Crystal  Symmetry  System  Functional  Remark  Result
tetragonal SrMgCd$_5$  I-4m2  -  r²SCAN  -  D(E) averaged from about 0.2 eV below to about 0.2 eV above E$_F$ 0.298 states/eV per atom
Zr2AgIn  Cmmm  on the lattice of Zr2ZnIn  DFT-LDA  -  D(E) averaged from about 0.2 eV below to about 0.2 eV above E$_F$ 0.928 states/eV per atom; ⟨v$_F$⟩ 4.104 10⁵ m/s
hexagonal TaRh$_2$  P6$_3$/mmc  -  DFT-LDA  -  D(E) averaged from about 0.2 eV below to about 0.2 eV above E$_F$ 0.886 states/eV per atom
A15 molybdenum  -  -  LDA (VWN)  -  D(E) averaged from about 0.2 eV below to about 0.2 eV above E$_F$ 0.582 states/eV per atom
Ge3Te4  R-3m  -  r²SCAN  doubtful  D(E) averaged from about 0.2 eV below to about 0.2 eV above E$_F$ 0.484 states/eV per atom
orthorhombic W$_2$MnCr$_3$  Amm2  -  MS1  -  D(E) averaged from about 0.2 eV below to about 0.2 eV above E$_F$ 0.803 states/eV per atom
cubic IrPdCuGa  F-43m  (001) biaxial strain, ε = +1%  WC  -  D(E) averaged from about 0.2 eV below to about 0.2 eV above E$_F$ 0.357 states/eV per atom; ⟨v$_F$⟩ 5.597 10⁵ m/s
tetragonal MnCoS$_2$  P-4m2  -  rVV10  -  D(E) averaged from about 0.2 eV below to about 0.2 eV above E$_F$ 0.715 states/eV per atom; ⟨v$_F$⟩ 2.074 10⁵ m/s; Voigt–Reuss–Hill shear modulus 26.09 GPa; Hill-averaged Young's modulus 66.72 GPa; C$_{11}$ 136.9 GPa; C$_{12}$ 83.94 GPa